Computed values

formula & space group & case & functional & remark & result \\
\hline
orthorhombic Na$_2$AgCl$_3$ & Immm & +2% equibiaxial strain in (001) & DFT-PBEsol & - & energy relative to the unstrained cell 2.653 meV/atom; mean in-plane stress, positive in tension 0.985 GPa \\
perovskite potassium tantalate & - & applied [001]–[110] shear of +1.8% & SevenNet-0 (machine-learned potential) & - & energy relative to the unstrained cell 1.163 meV/atom; shear stress 1.589 GPa \\
orthorhombic CsLiCu$_2$Br$_4$ & I222 & -1% [100] uniaxial strain & MACE-MPA-0+D3(BJ) (machine-learned potential) & - & energy relative to the unstrained cell 0.160 meV/atom; uniaxial stress, positive in tension -0.166 GPa \\
Fe2GaV & Fm-3m & -0.75% biaxial strain in the (001) plane & DFT (r2SCAN) & doubtful & energy relative to the unstrained cell 1.877 meV/atom \\
orthorhombic GaAlAsSb & Pmm2 & -1.5% (001) biaxial strain, out-of-plane dimension fixed & DFT-PBEsol & - & energy relative to the unstrained cell 5.344 meV/atom; mean in-plane stress, positive in tension -2.200 GPa \\
NaIrTe2 & P63/mmc & +1.5% biaxial strain in the (0001) plane, other dimensions held & DFT-PBEsol & - & energy relative to the unstrained cell 5.369 meV/atom; mean in-plane stress, positive in tension 2.167 GPa \\
rhombohedral Y$_6$BiO$_{12}$ & R$\bar{3}$ & -2.4% [0001] uniaxial strain & MACE-MPA-0 (machine-learned potential) & - & energy relative to the unstrained cell 5.010 meV/atom; uniaxial stress, positive in tension -4.674 GPa \\
Cd4SnGeO8 & C2/m & +1.5% biaxial strain in the (010) plane & MACE-MPA-0 (machine-learned potential) & - & energy relative to the unstrained cell 3.701 meV/atom; mean in-plane stress, positive in tension 2.848 GPa \\